{"compound": "fully H-terminated Si(110) surface dosed with a further 1.6 H atoms per nm²", "system": "recoil ejection of SiH2 from the surface, kick along the outward normal to the group SiH2 as a whole, which has 2 Si-Si bonds to the surface and whose Si lies 1.30 Å below the highest atom, 1.25 nm² cell at 0 K", "method": "r2SCAN meta-GGA", "mean length of the Si-Si bonds anchoring it to the surface, before the kick [Å]": 2.37, "mean internal Si-H bond length of the group before the kick [Å]": 1.49, "sum of Bader charges over the group's atoms prior to recoil [e]": 0.09}